First-principles data

Cu2MgSe2 (space group R-3m), holes by HSE06 + SOC -> Seebeck coefficient S at T = 600 K and doping concentration 1e+18 cm⁻³ 670 μV K⁻¹, Seebeck coefficient S at T = 600 K and doping concentration 1e+19 cm⁻³ 474 μV K⁻¹, Seebeck coefficient S at T = 600 K and doping concentration 1e+20 cm⁻³ 289 μV K⁻¹, Seebeck coefficient S at T = 600 K and doping concentration 1e+21 cm⁻³ 126 μV K⁻¹
SnC2O4 (tin(II) oxalate) (space group C2/c, #15), conduction electrons by HSE06 + SOC -> Seebeck coefficient S at T = 600 K and doping concentration 1e+18 cm⁻³ -791 μV K⁻¹, Seebeck coefficient S at T = 600 K and doping concentration 1e+19 cm⁻³ -592 μV K⁻¹, Seebeck coefficient S at T = 600 K and doping concentration 1e+20 cm⁻³ -394 μV K⁻¹, Seebeck coefficient S at T = 600 K and doping concentration 1e+21 cm⁻³ -197 μV K⁻¹
BaSc2S4 (space group Pnma, #62), conduction electrons by HSE06 + SOC -> Seebeck coefficient S at T = 600 K and doping concentration 1e+18 cm⁻³ -525 μV K⁻¹, Seebeck coefficient S at T = 600 K and doping concentration 1e+19 cm⁻³ -329 μV K⁻¹, Seebeck coefficient S at T = 600 K and doping concentration 1e+20 cm⁻³ -147 μV K⁻¹, Seebeck coefficient S at T = 600 K and doping concentration 1e+21 cm⁻³ -39 μV K⁻¹
Zn(IO3)2 (space group P21), electrons by r²SCAN + SOC -> Seebeck coefficient S at T = 600 K and doping concentration 1e+18 cm⁻³ -731 μV K⁻¹, Seebeck coefficient S at T = 600 K and doping concentration 1e+19 cm⁻³ -533 μV K⁻¹, Seebeck coefficient S at T = 600 K and doping concentration 1e+20 cm⁻³ -335 μV K⁻¹, Seebeck coefficient S at T = 600 K and doping concentration 1e+21 cm⁻³ -138 μV K⁻¹
K3(B12H12)I (space group R-3m, #166), conduction electrons by r²SCAN + SOC -> Seebeck coefficient S at T = 600 K and doping concentration 1e+18 cm⁻³ -477 μV K⁻¹, Seebeck coefficient S at T = 600 K and doping concentration 1e+19 cm⁻³ -282 μV K⁻¹, Seebeck coefficient S at T = 600 K and doping concentration 1e+20 cm⁻³ -113 μV K⁻¹
TiMo2Se4S2 (space group P3m1, #156), mobile holes (h⁺) by HSE06 + SOC -> Seebeck coefficient S at T = 600 K and doping concentration 1e+18 cm⁻³ 0 μV K⁻¹, Seebeck coefficient S at T = 600 K and doping concentration 1e+19 cm⁻³ 7 μV K⁻¹, Seebeck coefficient S at T = 600 K and doping concentration 1e+20 cm⁻³ 67 μV K⁻¹, Seebeck coefficient S at T = 600 K and doping concentration 1e+21 cm⁻³ 73 μV K⁻¹
Hg(NH2)Cl (mercuric amidochloride) (space group Pmma, #51), mobile holes (h⁺) by r²SCAN + SOC -> Seebeck coefficient S at T = 600 K and doping concentration 1e+18 cm⁻³ 694 μV K⁻¹, Seebeck coefficient S at T = 600 K and doping concentration 1e+19 cm⁻³ 496 μV K⁻¹, Seebeck coefficient S at T = 600 K and doping concentration 1e+20 cm⁻³ 301 μV K⁻¹, Seebeck coefficient S at T = 600 K and doping concentration 1e+21 cm⁻³ 128 μV K⁻¹
Ba3CrN3 (space group P6_3/m, #176), conduction electrons by r²SCAN + SOC (remark: The undoped crystal's own electrons and holes change the coefficient by 10 μV/K or more up to 10²⁰ per cm³ at 300 K, up to 10²¹ at 600 K and up to 10²¹ at 900 K, and the second set's often at heavier doping and lower temperature too. Those values hang on the overlap, and on giving electrons and holes the same relaxation time. r2SCAN can close a real gap. HSE06 gives these bands no gap) -> Seebeck coefficient S at T = 600 K and doping concentration 1e+18 cm⁻³ -21 μV K⁻¹, Seebeck coefficient S at T = 600 K and doping concentration 1e+19 cm⁻³ -21 μV K⁻¹, Seebeck coefficient S at T = 600 K and doping concentration 1e+20 cm⁻³ -21 μV K⁻¹, Seebeck coefficient S at T = 600 K and doping concentration 1e+21 cm⁻³ -6 μV K⁻¹
Ca2Ge7O16 (space group P-4b2), holes by r²SCAN + SOC (remark: The holes are so heavy that they may hop rather than move in bands, which the calculation assumes) -> Seebeck coefficient S at T = 600 K and doping concentration 1e+18 cm⁻³ 826 μV K⁻¹, Seebeck coefficient S at T = 600 K and doping concentration 1e+19 cm⁻³ 627 μV K⁻¹, Seebeck coefficient S at T = 600 K and doping concentration 1e+20 cm⁻³ 429 μV K⁻¹, Seebeck coefficient S at T = 600 K and doping concentration 1e+21 cm⁻³ 235 μV K⁻¹
RbLaS2 (space group R-3m, #166), conduction electrons by r²SCAN + SOC -> Seebeck coefficient S at T = 600 K and doping concentration 1e+18 cm⁻³ -645 μV K⁻¹, Seebeck coefficient S at T = 600 K and doping concentration 1e+19 cm⁻³ -447 μV K⁻¹, Seebeck coefficient S at T = 600 K and doping concentration 1e+20 cm⁻³ -253 μV K⁻¹, Seebeck coefficient S at T = 600 K and doping concentration 1e+21 cm⁻³ -93 μV K⁻¹
SbS (space group P-3m1, #164), conduction electrons by HSE06 + SOC -> Seebeck coefficient S at T = 600 K and doping concentration 1e+18 cm⁻³ -34 μV K⁻¹, Seebeck coefficient S at T = 600 K and doping concentration 1e+19 cm⁻³ -40 μV K⁻¹, Seebeck coefficient S at T = 600 K and doping concentration 1e+20 cm⁻³ -43 μV K⁻¹
Cu2InAlSe4 (space group I-42m, #121), mobile holes (h⁺) by r²SCAN + SOC (remark: The undoped crystal's own electrons and holes change the coefficient by 10 μV/K or more up to 10¹⁹ per cm³ at 600 K and up to 10¹⁹ at 900 K, and the second set's often at heavier doping and lower temperature too. Those values, of which some even have their sign reversed, hang on the gap, and on giving electrons and holes the same relaxation time. r2SCAN usually makes a gap too narrow. HSE06 gives these bands a gap of 1.14 eV) -> Seebeck coefficient S at T = 600 K and doping concentration 1e+18 cm⁻³ 163 μV K⁻¹, Seebeck coefficient S at T = 600 K and doping concentration 1e+19 cm⁻³ 467 μV K⁻¹, Seebeck coefficient S at T = 600 K and doping concentration 1e+20 cm⁻³ 289 μV K⁻¹, Seebeck coefficient S at T = 600 K and doping concentration 1e+21 cm⁻³ 135 μV K⁻¹
SbS2 (space group C2/m, #12), mobile holes (h⁺) by HSE06 + SOC -> Seebeck coefficient S at T = 600 K and doping concentration 1e+18 cm⁻³ 712 μV K⁻¹, Seebeck coefficient S at T = 600 K and doping concentration 1e+19 cm⁻³ 514 μV K⁻¹, Seebeck coefficient S at T = 600 K and doping concentration 1e+20 cm⁻³ 322 μV K⁻¹, Seebeck coefficient S at T = 600 K and doping concentration 1e+21 cm⁻³ 150 μV K⁻¹
LaYO3 (space group Imma), holes by HSE06 + SOC -> Seebeck coefficient S at T = 600 K and doping concentration 1e+18 cm⁻³ 696 μV K⁻¹, Seebeck coefficient S at T = 600 K and doping concentration 1e+19 cm⁻³ 498 μV K⁻¹, Seebeck coefficient S at T = 600 K and doping concentration 1e+20 cm⁻³ 309 μV K⁻¹, Seebeck coefficient S at T = 600 K and doping concentration 1e+21 cm⁻³ 165 μV K⁻¹
marcasite-type RuSb2 (space group Pnnm), electrons by HSE06 + SOC -> Seebeck coefficient S at T = 600 K and doping concentration 1e+18 cm⁻³ -327 μV K⁻¹, Seebeck coefficient S at T = 600 K and doping concentration 1e+19 cm⁻³ -399 μV K⁻¹, Seebeck coefficient S at T = 600 K and doping concentration 1e+20 cm⁻³ -214 μV K⁻¹, Seebeck coefficient S at T = 600 K and doping concentration 1e+21 cm⁻³ -72 μV K⁻¹
MgAlO(PO4) (space group P2_1/c, #14), conduction electrons by HSE06 + SOC -> Seebeck coefficient S at T = 600 K and doping concentration 1e+18 cm⁻³ -492 μV K⁻¹, Seebeck coefficient S at T = 600 K and doping concentration 1e+19 cm⁻³ -296 μV K⁻¹, Seebeck coefficient S at T = 600 K and doping concentration 1e+20 cm⁻³ -123 μV K⁻¹